At the PBEsol level, Er substituting for Sn in tetragonal ordered Si₀.₅Ge₀.₂₅Sn₀.₂₅ (P4̄m2, No. 115) (substituted fraction x = 1/8) shows a unit cell dimension a of 4.047 Å, a unit-cell edge length c of 5.943 Å, an average distance from the impurity site to the 4 nearest atoms of 2.726 Å and a relative change in volume per atom of 1.296 %. According to PBEsol, a (010) film of AgCo2NiF8 (about 10 Å thick (on the ordered crystal's own axes)) (remark: not the ground state) has a total magnetic moment per atom of 0.8 Bohr magnetons per atom. According to PET-OMAD-S (machine-learned potential), a (010)-oriented surface of orthorhombic AgBa₆Mg₅ (Cmmm, No. 65) (9.0 Å thick film) has a surface formation energy of 0.4 J/m². According to PBEsol, tetragonal Au₃Ga₄MgSr₂ (P4̄m2, No. 115) has a unit cell dimension a of 4.390 Å and a unit-cell edge length c of 11.03 Å. According to Stillinger-Weber (force field), the (010) surface of CdHg2Se3 (Cc) (19.5 Å film) has a surface formation energy of 0.7 J/m². At the r2SCAN level, In substituting for Ag in tetragonal AgPd₂Se₄ (I4₁/amd, No. 141) (substituted fraction x = 1/4) shows a near-Fermi-level density of states (DOS, window half-width ≈ 0.4 eV) of 0.528 states/eV per atom. According to HSE06, neutral C at an interstitial site in monoclinic Ag₄LaZn₈ (C2/m, No. 12) (26-site supercell, all Δμ = 0 relative to the elemental phases) (remark: doubtful: it includes the strain energy of another functional's geometry) has an E_f of 1.9 eV. According to HSE06, a neutral Al monovacancy (next to 4 Ag and 8 Al) in monoclinic Ag₆Al₅ (Cm, No. 8) (33-atom supercell) has a near-Fermi-level density of states (DOS, window half-width ≈ 0.4 eV) of 0.263 states/eV per atom. At the HSE06 level, In substituting for B in Ga2AlBN4 (P-42m) (1 in 4) shows a substitutional energy of 1.4 eV. According to EAM (force field), a (110)-oriented surface of triclinic Ni₂Ti₁₃ (P1̄, No. 2) (8.3 Å thick film) has a surface formation energy of 1.5 J/m². According to HSE06, a neutral Te monovacancy in a sheet of AsSiTe₂Ti₂ (24-atom supercell) (remark: doubtful) has a workfunction of 4.7 eV. At the PBEsol level, the (100) surface of Pb4SnSSe4 (I4/m) (9.5 Å film) shows a CBM depth below vacuum of 3.8 eV. At the r2SCAN level, triclinic AlCo₇Si₈ (P1, No. 1) (small pair separation) shows a pair binding energy (negative = bound) of 0.151 eV. According to PBEsol, tetragonal Cu₄NiPt₅ (P4/mmm, No. 123) has a B0 of 231 GPa. According to r2SCAN, tetragonal B₂BaRh₂ (I4/mmm, No. 139) has a near-Fermi-level density of states (DOS, window half-width ≈ 0.4 eV) of 0.264 states/eV per atom. At the r2SCAN level, a neutral Y monovacancy (next to 2 Ni and 5 Pt) in monoclinic NiPt₂Y₃ (P2₁/m, No. 11) (24-atom supercell) shows an average displacement of first-nearest-neighbor atoms away from the defect site of 0.049 Å and a largest displacement of a host atom of 0.154 Å.